DFT results

A (110)-oriented surface of MnNiO2 [#123] (thickness t = 8.7 Å) was studied in DFT (PBE) (remark: not the ground state; doubtful), where its net magnetization equals 1.5 μB per atom.
Within DFT (PBE), a neutral boron interstitial in Hf4CNS2 [#164] (vs. pure elements, 32 atoms/cell) is found to have a formation energy of 1.7 eV.
A neutral vacancy on the palladium sublattice in K2PdCl4 [#123] (+0.75% biaxial (001) strain, 28-atom supercell, elemental reference states) was studied in DFT (r2SCAN) (remark: doubtful: it includes the strain energy of another functional's geometry), where its formation energy equals 4.0 eV.
A neutral platinum-on-rhodium antisite defect in RhPt [#166] (32-atom simulation cell, Pt-rich chemical potentials) was studied in rSCAN (remark: doubtful: it includes the strain energy of another functional's geometry), where its formation energy equals 0.0 eV.